First-principles data

Ba5Sr2, (11-20)-cut slab, ≈10-Å-thick layer, film plane {110} in the underlying cubic frame, outermost Ba exchanged for La by HSE06 (remark: doubtful: this k-mesh is coarse for a metal) -> work function 2.75 eV
ZrCrNi4 (F-43m), Zr-site Ta, 1 out of 4 by PET-OMat-S (machine-learned potential) (remark: not the ground state) -> substitution energy 0.64 eV
TiPt2S2Se4 (P-3m1), neutral Ti vacancy, 36-atom simulation cell, with respect to the elemental phases by vdW-DF2 (remark: doubtful: it includes the strain energy of another functional's geometry) -> formation energy 5.86 eV
stannite Cu2HgSnSe4 (I-42m), Ta substituting for Sn, 1 in 4 by PBEsol (remark: doubtful) -> net spin moment of the cell 0.477 μB, largest spin moment on one atom 0.162 μB
Ti16Cu2Ag9 (C2/m), far pair by LDA -> density of states within about 0.4 eV of the Fermi level 0.931 states/eV per atom
Ge2Si (P31m), neutral Si vacancy, 36 atoms per supercell by PBEsol (remark: doubtful) -> net spin moment of the cell 0.500 μB, largest spin moment on one atom 0.092 μB
Hf3PtS8 (P2/m), 2D sheet, 2-layer-thick film by HSE12 -> ionization potential 6.99 eV
V3Si (C2), Si-site Zn, 1 out of 8 by MACE-MPA-0 (machine-learned potential) -> substitution energy 2.25 eV